DFT results

crystal & symmetry & functional & volume per atom [Å3/atom] \\
\hline
AlGa$_2$Sb$_3$ & No. 44 & PBE & 30.1 \\